Calculated properties

At the harmonic transition-state theory on r²SCAN+rVV10//rev-vdW-DF2 level, the dissociation step *SiH(CH3)3 → *SiH(CH3)2 + *CH3 on Si/Ru(0001) with 11.8 Si atoms per nm² already on the surface (1.02 nm² surface supercell) (remark: the same calculation in rev-vdW-DF2 missed its lab check on clean surfaces' barriers; the barrier may be too high, as the path starts above the reactants' lowest state; counts from the reactant's rearranged layer; the top may be too high, as its layer is in a higher form than the reactant's; may be too fast, as any rise to the separated fragments isn't counted) shows a log10 of the reaction probability per collision from the gas (300 °C) of -11.0.

At the rev-vdW-DF2 level, ScCpCl adsorbed on Sc/Si-terminated ScSi(010) (axes c < a < b) (remark: the program warned about an electronic state) shows a longest C-C bond length within the adsorbate of 1.45 Å and a Sc-Cl bond length within the adsorbate of 2.48 Å.

At the transition-state theory on rev-vdW-DF2//r²SCAN+rVV10 level, ethanol adsorbed on amorphous HfO2 with 6.7 OH per nm² (1.19 nm² cell, gas at 10 Pa) (remark: not checked against measurements; one patch of a glass that a learned potential made) shows a log10 of the equilibrium fractional coverage by the intact molecule, ignoring reactions (250 °C) of -4.0.

At the ωB97M-V//ωB97X-D3(BJ) level, RhFCl2⁺ → RhCl2⁺ + F (gas phase) (remark: not checked against measurements; a ground state's spin is unsure) shows a dissociation energy at 0 K of 2.42 eV.

According to rev-vdW-DF2, ScBr adsorbed on Al/Sc-terminated Al3Sc(111) (remark: this method missed its lab check) has a formation energy (against Sc(s), HBr(g) and H2(g)) of -2.36 eV.

At the r²SCAN level, the Mn_Cu-H_i pair in cubic copper (No. 225) (supercell with 108 lattice sites) (remark: not checked against measurements) shows a binding energy (of the most stable configuration found, positive if they attract) of 0.013 eV.

At the HSE06 on r²SCAN geometries level, an In atom (with a share of the trapped electrons; neighbours O at 2.15 and 2.28 Å; nearest metal In at 3.42 Å; 3.87 Å from the defect) at an O vacancy holding one H (charge -1; as H on metal; the missing O was bonded to 1 Ga and 2 Zn; nearest metals Ga at 1.8 Å, Zn at 2.3 Å, Zn at 2.7 Å, In at 3.1 Å and Ga at 3.8 Å) in low-density amorphous InGaZnO4 (4.75 g/cm³) (remark: such values missed their lab check, which had only other elements; a learned potential made the glass; metals trap two of the electrons, and in HSE06 such forms are almost never as stable as charge +1; the sign means little, as η is near 1) shows a quadrupole coupling C_Q of ¹¹⁵In of 392 MHz and a field-gradient asymmetry η of 0.91.

According to PBEsol ΔSCF on r²SCAN+rVV10 geometries, an O atom (in Cl3HOTa; bonded to H and Ta; accepting an H bond from O) of the adsorbed product of the step O-TaCl4* + H2O → O-TaCl3(OH)* + HCl (earlier: TaCl5 binds at O-H and loses Cl as HCl) on α-cristobalite SiO2(101) slab with single (Q3) silanols at a coverage of 4.9 nm⁻² (adsorbed at a surface density of 0.61 × 10¹⁴ per cm²) (remark: not checked against measurements; the product may have lower forms) has a core-level O 1s binding-energy shift (relative to O bonded to 2 H in gaseous H2O) of -1.66 eV.

According to rev-vdW-DF2, Ti(N(CH3)2)2(NH2)Cl2 adsorbed on N/Ti-terminated TiN(100) has a shortest bond from adsorbate Ti to surface N of 2.07 Å, a shortest bond from adsorbate Ti to surface Ti of 3.03 Å, a shortest bond from adsorbate N to surface Ti of 2.11 Å, a shortest bond from adsorbate Cl to surface Ti of 2.46 Å, a longest Ti-N bond length within the adsorbate of 2.22 Å and a C-N bond length within the adsorbate of 1.47 Å.

At the HISS level, regular O site near the interface between amorphous InGaZn4O7 and amorphous Al2O3 on top of it (6.4 Å into the amorphous InGaZn4O7 from interface 1, total charge +1, reaction: O-H → H on another O, sought towards the channel's middle) (remark: one path at one site in one model; not checked against measurements) shows a forward barrier of 0.60 eV.

According to PBEsol ΔSCF on r²SCAN+rVV10 geometries, a C atom (in CO; bonded to O, and to 3 Co of the surface) of reacted Mo(CO)6 (split into C5MoO5 (on Co) and CO (on Co)) on bare Co(0001) slab (adsorbed at a surface density of 1.19 × 10¹⁴ per cm²) (remark: its lab check passed, but had no case like this; other products may be lower) has a core-level C 1s binding energy (from the Fermi level, calibrated to one measured line) of 285.32 eV.

According to RPBE + transition-state theory with r²SCAN vibrations, interstitial Al in tetragonal Al3Hf (No. 139) (Al3Ti-type structure) (remark: the same calculation in r2SCAN missed its lab check on diffusion in compounds) has a log10 of the defect's own diffusion coefficient in cm²/s at 300 °C (along c) of -12.3.

According to r²SCAN+rVV10, lone Al atom on a substrate-free pristine 1T-PtSe2 single layer (adsorption configuration, supercell of 48 atoms excluding the adatom) (remark: the spin state depends on the k-mesh) has a highest filled level relative to the vacuum (on the atom's side) of -4.64 eV and a lowest empty level relative to the vacuum (on the atom's side) of -4.46 eV.

According to PBEsol on r²SCAN geometries, the intrinsic-type stacking fault on the (111) plane of cubic indium monoantimonide (No. 216) (in-plane biaxial strain of +2% (positive = tensile)) (remark: not checked against measurements) has a fault energy of 41.6 mJ/m².

At the optB88-vdW//rev-vdW-DF2 level, the reaction Ru(Me-amd)2(CO)* → Ru(Me-amd)(CO)* + Me-amd* on Ru/Si-terminated CsCl-type RuSi(110) (Me-amd: N,N'-dimethylacetamidinate) (remark: this method puts whole depositions too far uphill) shows a reaction energy (each species adsorbed separately) of -0.16 eV.

According to HSE, rhombohedral SrSn3 (No. 166) (crystal structure from r2SCAN) has a mean Fermi velocity of 6.85 ×10⁵ m/s.